Calculated properties

1. atomic Cl adsorbed on bare C54-TiSi2(001), areal density of adsorbates: 0.64 nm⁻²: RPBE (remark: not checked against measurements; the clean slab may have lower forms; the thin slab distorts; the surface is metastable, as it has a lower form; a bond of the surface opens) energy of adsorption, negative when adsorption is favorable -3.74 eV, adsorption energy relative to ½ Cl2 -2.45 eV
2. thermal ALD of Al3Sc on Al/Sc-terminated Al3Sc(111) from ScCp2Cl, then Al(CH3CH(CH2)CH3)3, doses: 10 Pa for 2 s then 100 Pa for 10 s, with 5 s purges: a mean-field microkinetic model on rev-vdW-DF2 (worse than guessing on published processes) (remark: this model missed its lab check; the model has no sink for the precursor's carbon, so any that stays limits growth; no growth of Al3Sc, with solid Al4C3 favoured; that may be false, as this functional puts deposition too far uphill; not yet steady) net Al gain per ALD cycle at a substrate temperature of 100 °C 0.15 atoms/nm², net Sc gain per ALD cycle at a substrate temperature of 100 °C 0.00 atoms/nm²
3. alpha-quartz SiO2 (space group P3221), C on Si's site next to interstitial H, charge -1, atom: O with 1 Si at 1.55 Å, 1.7 Å from the defect: HSE06 ΔSCF on r²SCAN geometries (remark: such values missed their lab check) O 1s core-level binding energy shift from the defect-free crystal -4.63 eV
4. the gas-phase dissociative electron attachment e⁻ + AgI → Ag + I⁻: r²SCAN-D4//ωB97X-D3(BJ) (remark: not checked against measurements) 0 K thermochemical limit for the reaction -0.58 eV
5. tetragonal Mo2N (space group I41/amd, no. 141), unsupported (001) film with a thickness of 0.4 nm, made, 6 atomic layers, 300 K, current along the more conductive in-plane <100> axis, by projection on atomic spheres: r2SCAN layer-resolved ballistic conductance fraction (layer 1 from the top, Mo plane) 34.5 %, layer-resolved ballistic conductance fraction (layer 2 from the top, N plane) 2.5 %, layer-resolved ballistic conductance fraction (layer 3 from the top, Mo plane) 13.0 %
6. monoclinic ZrHfO4 (space group Pc, no. 7), S-on-O substitution, polar orthorhombic phase, Hf and Zr in alternate (001) planes, charge +2, on the O site with 2 Hf at 2.04 to 2.13 Å and 1 Zr at 2.17 Å, atom: Hf with 6 O at 1.97 to 2.20 Å and 1 S at 2.45 Å, 2.4 Å from the defect: HSE06 ΔSCF on r²SCAN geometries (remark: such values missed their lab check, which had only other elements; the frozen core may make Hf's shifts 10 to 20% too large) Hf 4f core-level binding energy shift from the defect-free crystal 0.12 eV
7. an isolated pair of neutral Al and Y atoms, lowest electronic state found, classical scattering by the repulsive part of the potential, by centre-of-mass energy: scalar-relativistic CCSD(T) (remark: not checked against measurements) diffusion cross section at 100 eV 3.91 Å², diffusion cross section at 300 eV 2.17 Å², diffusion cross section at 1000 eV 1.03 Å², diffusion cross section at 3000 eV 0.481 Å²
8. rutile cell of 8 TiO2 formula units with 1 Ti replaced with Sr and 1 O atom removed, Cm symmetry, lowest in energy of the configurations tested, zero-stress cell, axes as in ideal rutile (a ≤ b), single domain at constant strain and 0 K: r²SCAN+rVV10 with PBEsol's Born charges and ε∞ (remark: this method missed its lab check; a very soft mode makes the permittivity uncertain along one axis; undoped rutile TiO2 comes out much too soft) mean static dielectric constant ε_0 28.2, static relative permittivity along the a axis 27.8, total (electronic + ionic) dielectric constant along b 27.8, static k value in the c direction 28.9
9. amorphous SiCN:H dielectric whose H atomic fraction is 39% (represented by Si36N22C28H54), reaction Si-CH3 + HBr → Si-Br + CH4 of one molecule with one Si-CH3 bond, one representative site, d(Si–C) = 1.86 Å, attacked Si bound to 2 N + 2 C, leaving C to 3 H + 1 Si, ∠Si–C–X = 110°, 111°, 112°: rev-vdW-DF2 on r²SCAN+rVV10 geometries (remark: barely checked against measurements; the glass is a bond-switching model; probably about 0.2 eV too low, to judge by coupled cluster on molecules) TS energy (relative to the isolated molecule and bare glass) 0.94 eV, E_act with respect to the molecule's most favorable state next to the bond 1.22 eV
10. gas-phase dissociation Si(vinyl)Cl → SiCl + C2H3: PBE0-D3(BJ)//ωB97X-D3(BJ) (remark: not checked against measurements) BDE at 0 K 3.50 eV
11. fluorinated α-Al2O3(0001), with 15.3 bridging F per nm², etch step *AlF3 + HF(g) → *AlF3-F + H (on 1 O) (HF splitting its H-F bond), computational cell spanning 1.37 nm² in the surface plane: transition-state theory on HSE06-D3(BJ)//r²SCAN+rVV10 (remark: not checked against measurements; a lower path may exist; a surface atom is also pulled from its site) log10 of the reaction rate per free site in s⁻¹ from the gas phase at 1 Torr and 25 °C -62.5, log10 of the reaction rate per free site in s⁻¹ from the gas phase at 1 Torr and 250 °C -34.5, log10 of the reaction rate per free site in s⁻¹ from the gas phase at 1 Torr and 600 °C -19.6, base-10 logarithm of the first-order rate constant in s⁻¹ for reaction of the adsorbed reactant at 25 °C -55.8
12. a-Ta2O5 (4.7 OH/nm²), reaction O-[C3H9Si]* + MoCl5 → O-MoCl4* + [C3H9Si]Cl at a full inhibitor layer of (dimethylamino)trimethylsilane (bound by SiMe3(NMe2) + H* → SiC3H9* + C2H7N; 3.9 per nm²), less one molecule per cell,, 1.27 nm² periodic slab, gas held at 10 Pa: transition-state theory on optB88-vdW//r²SCAN+rVV10 (remark: not checked against measurements; one patch of a glass that a learned potential made; the slab has a lower form; with estimated vibrations) log10[k(400 °C)/s⁻¹] for the adsorbed precursor state reacting -5.7
13. hexagonal SiC (space group P63mc, no. 186), Holt-type inversion boundary lying in the (10-10) plane, after a lateral shift from the ideal structure: HSE06 on r²SCAN geometries (remark: not checked against measurements) fault energy per unit area 2038 mJ/m²
14. amorphous ZrF4, reaction Zr* + F* + Hacac(g) → Zr(acac)* + HF(g) at a top Zr atom (originally bonded to 6 F), simulation cell with a 1.39 nm² cross-section parallel to the surface: HSE06-D3(BJ)//r²SCAN+rVV10 (remark: not checked against measurements; one site of one small amorphous model) reaction energy of the ligand uptake step -0.71 eV
15. cubic TiN (space group Fm-3m, no. 225), W substituting for Ti at the cation-centred (111) coherent twin boundary: PBEsol on r²SCAN geometries (remark: not checked against measurements; the reference site may not be converged) segregation energy at the site closest to the fault plane (negative = bound) -0.660 eV
16. bare Si(100), with buckled dimers (p(2×2)), Si atom (in C3H9Si; bonded to 3 C, and to Si of the surface) of reacted SiMe3(NHSiMe3) (split into C3H9Si (on Si) and C3H10NSi (on Si)), coverage 0.85 per nm²: HSE06 ΔSCF on r²SCAN+rVV10 geometries (remark: not checked against measurements; other products may be lower) core-level Si 2p3/2 binding-energy shift (relative to Si bonded to N and 3 C in gaseous SiMe3(NHSiMe3)) -1.03 eV
17. freestanding monolayer 2H-WSe2 under 2% biaxial tension with one Se vacancy: HSE06 (remark: such sites, shapes and spins missed their lab check) total spin moment, charge state 0 0.0 Bohr magnetons, total spin moment, charge state -1 1 Bohr magnetons
18. gas-phase reaction Si(CH3)3(N(CH3)2) → Si(CH3)3(NCH3) + CH3: RPBE//PBE0-D3(BJ) 298 K enthalpy of reaction 296.9 kJ mol⁻¹
19. pair of neutral Si atoms in vacuum, lowest-energy electronic solution found, head-on encounter, energy as E_CM: scalar-relativistic MP2 (remark: not checked against measurements) minimum internuclear distance at a collision energy of 1 eV 1.617 Å, minimum internuclear distance at a collision energy of 3 eV 1.539 Å, minimum internuclear distance at a collision energy of 10 eV 1.373 Å, minimum internuclear distance at a collision energy of 30 eV 1.135 Å, minimum internuclear distance at a collision energy of 100 eV 0.833 Å, minimum internuclear distance at a collision energy of 300 eV 0.606 Å
20. amorphous InGaZnO4, O atom (neighbours Ga at 1.92 Å (which has 4 O), Zn at 2.08 Å (4 O), Zn at 2.08 Å (4 O), In at 2.18 Å (5 O)), defect-free quenched configuration #4, spectral broadening 1 eV, measured ZnO peak used as the energy calibration standard: r²SCAN with a full core hole (remark: not checked against measurements; a learned potential made the glass) O K-edge σ_abs at peak 1 of 4 1.07 Mb, oxygen K-edge photoabsorption cross section at peak 2 of 4 1.11 Mb, oxygen K-edge X-ray absorption cross section at peak 3 of 4 0.41 Mb, σ_peak (O K-edge, peak 4 of 4) 0.39 Mb
21. reaction CH3C* → CH3* + C* on Si-terminated ZrSi2(021) (axes c < a < b): RPBE//rev-vdW-DF2 (remark: not checked against measurements) reaction energy for separately adsorbed reactants and products -0.34 eV
22. a-TiO2 (4.1 OH/nm²), reaction O-[C4H12NSi]* + MoCl5 → O-MoCl4* + [C4H12NSi]Cl* at a full inhibitor layer of bis(dimethylamino)dimethylsilane (bound by SiMe2(NMe2)2 + H* → SiC4H12N* + C2H7N; 2.0 per nm²), cell footprint 1.46 nm²: r²SCAN+rVV10 (remark: not checked against measurements; one patch of a glass that a learned potential made) apparent activation energy relative to the separated reactants 0.07 eV, ΔE, separated reactants → adsorbed products -0.93 eV
23. CH3C(C)CHCCH3* dissociation to CH3C(C)CHCCH2* + H* at the (0001) surface of ruthenium: RPBE//rev-vdW-DF2 reaction barrier measured from the adsorbed reactant 0.41 eV
24. cubic C (space group Fd-3m, no. 227), relaxed [100] tensile loading at a fixed hydrostatic pressure of 4 GPa, with the pressurized crystal as the stress and strain reference: r2SCAN (remark: past the first instability in r2SCAN) transverse strain perpendicular to the loading direction and to [010] at 32.5% tensile strain 1.6 %, transverse strain perpendicular to the loading direction and to [010] at 35% tensile strain 2.1 %, transverse strain perpendicular to the loading direction and to [010] at 37.5% tensile strain 2.5 %, transverse strain perpendicular to the loading direction and to [010] at 40% tensile strain 3.1 %, transverse strain perpendicular to the loading direction and to [010] at 42.5% tensile strain 3.4 %